First-principles data

We ran harmonic transition-state theory on r2SCAN+rVV10//rev-vdW-DF2 on the reaction Ir(EtCp)(cod)* → Ir(cyclo[CCH2CH2CHCHCH2CH2CH])(EtCp)* + H* on Ir(211) precovered with 1.1 (EtCp) per nm² (1.82 nm² cell, cod: 1,5-cyclooctadiene) (remark: the same calculation in rev-vdW-DF2 missed its lab check on clean surfaces' barriers; the layer rearranges into a higher form than its reference, and a lower one may exist; an adsorbate's ring lies on the surface, and has nearly left its metal; the barrier may be far too high, as the path may not begin at the reactant's lowest pose; the search may have missed a lower arrangement of the layer; may be too fast, as any rise to the separated fragments isn't counted) and found that its base-10 logarithm of the forward reaction rate constant in s⁻¹ at 200 °C is 5.6, its base-10 logarithm of the forward reaction rate constant in s⁻¹ at 300 °C is 6.9 and its base-10 logarithm of the forward reaction rate constant in s⁻¹ at 400 °C is 7.8.
When the reaction SiH3N(CH3)2* → SiH2N(CH3)2* + H* on Si-terminated CoSi2(111) precovered with 1.3 iPr-amd per nm² (1.49 nm² cell, iPr-amd: N,N'-diisopropylacetamidinate) is calculated with harmonic transition-state theory on rev-vdW-DF2 (remark: this method missed its lab check on clean surfaces' barriers; it may split as it lands; may be too fast, as any rise to the separated fragments isn't counted), the base-10 logarithm of the forward reaction rate constant in s⁻¹ at 200 °C is 7.5, the base-10 logarithm of the forward reaction rate constant in s⁻¹ at 300 °C is 8.4 and the base-10 logarithm of the forward reaction rate constant in s⁻¹ at 400 °C is 9.0.
We ran harmonic transition-state theory on optB88-vdW//rev-vdW-DF2 on loss of SiH₃ from adsorbed SiH₃CH₃, giving CH₃* and SiH₃*, on Si-terminated Mo₃Si(110) already carrying 3.7 PF₃ per nm² (slab cell with a surface area of 1.35 nm²) (remark: the same calculation in rev-vdW-DF2 missed its lab check on clean surfaces' barriers; the layer rearranges into a higher form than its reference, and a lower one may exist) and found that its base-10 logarithm of the forward reaction rate constant in s⁻¹ at 200 °C is -0.1, its base-10 logarithm of the forward reaction rate constant in s⁻¹ at 300 °C is 2.1, its base-10 logarithm of the forward reaction rate constant in s⁻¹ at 400 °C is 3.7, its common logarithm of the rate constant of the back reaction in s⁻¹ per site, at 300 °C and unit coverages is 4.9 and its common logarithm of the reaction probability per surface collision from the gas phase at 300 °C, layer blocking not included is -8.0.
We ran harmonic transition-state theory on r2SCAN+rVV10//rev-vdW-DF2 on the reaction Al(hfac)Cl* → Al(hfac)* + Cl* on Al/Cu-terminated η2-CuAl(001) (axes b < c < a) (hfac: hexafluoroacetylacetonate) (remark: the same calculation in rev-vdW-DF2 missed its lab check on barriers) and found that its base-10 logarithm of the forward reaction rate constant in s⁻¹ at 200 °C is 3.1, its base-10 logarithm of the forward reaction rate constant in s⁻¹ at 300 °C is 4.7, its base-10 logarithm of the forward reaction rate constant in s⁻¹ at 400 °C is 5.9 and its common logarithm of the rate constant of the back reaction in s⁻¹ per site, at 300 °C and unit coverages is 10.4.
When CO₂* → CO* + O* on Si-terminated tetragonal MoSi₂(112) with 7.3 O/nm² preadsorbed (slab cell with a surface area of 1.24 nm²) is calculated with harmonic transition-state theory on RPBE//rev-vdW-DF2 (remark: the surface itself rearranges; the layer rearranges into a lower form than its reference; the layer has a lower arrangement that the search missed; counts from the reactant's rearranged layer; the top may be too high, as its layer is in a higher form than the reactant's; may include a further rebuilding of the surface; only an estimate, as no saddle converged), the base-10 logarithm of the forward reaction rate constant in s⁻¹ at 200 °C is 0.1, the base-10 logarithm of the forward reaction rate constant in s⁻¹ at 300 °C is 2.3 and the base-10 logarithm of the forward reaction rate constant in s⁻¹ at 400 °C is 3.9.
When the reaction CH3CH2CH2CH2* → CH3CH2CH2CH* + H* on Al-terminated Ni2Al3(10-11) is calculated with harmonic transition-state theory on RPBE//rev-vdW-DF2, the base-10 logarithm of the forward reaction rate constant in s⁻¹ at 200 °C is -0.1, the base-10 logarithm of the forward reaction rate constant in s⁻¹ at 300 °C is 2.2, the base-10 logarithm of the forward reaction rate constant in s⁻¹ at 400 °C is 3.8 and the common logarithm of the rate constant of the back reaction in s⁻¹ per site, at 300 °C and unit coverages is 0.7.
When the reaction NiCp(NO)* + H* → Ni(NO)* + CpH* on Al-terminated NiAl(100) is calculated with harmonic transition-state theory on RPBE//rev-vdW-DF2 (remark: an adsorbate's ring lies on the surface, and has nearly left its metal; only an estimate, as no saddle converged), the log10 of the forward rate coefficient in s⁻¹ per surface site at 200 °C, for unit coverages of the reactants is -5.6, the log10 of the forward rate coefficient in s⁻¹ per surface site at 300 °C, for unit coverages of the reactants is -2.2 and the log10 of the forward rate coefficient in s⁻¹ per surface site at 400 °C, for unit coverages of the reactants is 0.2.
When Si₂Cl₆(ads) → SiCl₂SiCl₃(ads) + Cl(ads) on Si-terminated C54-TiSi₂(111), Cl-precovered at 8.8 nm⁻² (slab cell with a surface area of 1.36 nm²) is calculated with harmonic transition-state theory on rev-vdW-DF2 (remark: this method missed its lab check on clean surfaces' barriers; the surface itself rearranges; the layer rearranges into a lower form than its reference; the layer has a lower arrangement that the search missed; counts from the reactant's rearranged layer; the search may have missed a lower arrangement of the layer; may include a further rebuilding of the surface; may be too fast, as any rise to the separated fragments isn't counted), the base-10 logarithm of the forward reaction rate constant in s⁻¹ at 200 °C is -7.3, the base-10 logarithm of the forward reaction rate constant in s⁻¹ at 300 °C is -3.8 and the base-10 logarithm of the forward reaction rate constant in s⁻¹ at 400 °C is -1.4.
When the surface step SiH₃CH₃* → CH₃* + SiH₃* on Si-terminated tetragonal WSi₂(112) with a preadsorbed Br coverage of 6.4 nm⁻² (slab cell with a surface area of 1.24 nm²) is calculated with harmonic transition-state theory on r2SCAN+rVV10//rev-vdW-DF2 (remark: the same calculation in rev-vdW-DF2 missed its lab check on clean surfaces' barriers; the surface itself rearranges; the layer has a lower arrangement that the search missed; the layer rearranges into a higher form than its reference, and a lower one may exist; only an estimate, as no saddle converged), the base-10 logarithm of the forward reaction rate constant in s⁻¹ at 200 °C is -18.3, the base-10 logarithm of the forward reaction rate constant in s⁻¹ at 300 °C is -13.4 and the base-10 logarithm of the forward reaction rate constant in s⁻¹ at 400 °C is -9.9.
When CH₃CH₂OH(ads) → CH₃CHOH(ads) + H(ads) on Ru(0001) at a F precoverage of 11.8 nm⁻² (slab cell with a surface area of 1.02 nm²) is calculated with harmonic transition-state theory on RPBE//rev-vdW-DF2, the base-10 logarithm of the forward reaction rate constant in s⁻¹ at 200 °C is -11.0, the base-10 logarithm of the forward reaction rate constant in s⁻¹ at 300 °C is -7.0 and the base-10 logarithm of the forward reaction rate constant in s⁻¹ at 400 °C is -4.1.
When Co(CH₂CHCH₂)(CO)₃* → Co(CH₂CHCH)(CO)₃* + H* on Co/Si-terminated CoSi(100) with 2.6 preadsorbed N(CH₃)₂ per nm² (slab cell with a surface area of 1.56 nm²) is calculated with harmonic transition-state theory on r2SCAN+rVV10//rev-vdW-DF2 (remark: the same calculation in rev-vdW-DF2 missed its lab check on clean surfaces' barriers; an adsorbed state may be short-lived; the slab's lower magnetic state isn't used; may be too fast, as any rise to the separated fragments isn't counted), the base-10 logarithm of the forward reaction rate constant in s⁻¹ at 200 °C is 10.8, the base-10 logarithm of the forward reaction rate constant in s⁻¹ at 300 °C is 11.3 and the base-10 logarithm of the forward reaction rate constant in s⁻¹ at 400 °C is 11.6.
We ran harmonic transition-state theory on rev-vdW-DF2 on loss of CO from adsorbed RuCl₂(CO)₃, giving RuCl₂(CO)₂* and CO*, on Al-terminated RuAl(100) already carrying 5.6 CH₃ per nm² (slab cell with a surface area of 1.07 nm²) (remark: this method missed its lab check on clean surfaces' barriers; the layer rearranges into a higher form than its reference, and a lower one may exist; may be too fast, as any rise to the separated fragments isn't counted) and found that its base-10 logarithm of the forward reaction rate constant in s⁻¹ at 200 °C is 3.0, its base-10 logarithm of the forward reaction rate constant in s⁻¹ at 300 °C is 5.0 and its base-10 logarithm of the forward reaction rate constant in s⁻¹ at 400 °C is 6.3.